Calculations on the reaction cyclo[C(C(CH3)2)CHCHC(CH3)CHCH]* + O* → cyclo[C(C(CH2)(CH3))CHCHC(CH3)CHCH]* + OH* on Ru(0001) with rev-vdW-DF2 yield a C-H separation at the saddle point for the dissociating bond of 1.49 Å, a forming H-O bond distance at the TS of 1.25 Å, an imaginary frequency of the transition state (magnitude, rigid slab) of 1414 cm^-1, a total net Bader charge of the adsorbed species in the TS geometry of -1.21 e and a ZPE(TS) − ZPE(reactant state) of -0.14 eV.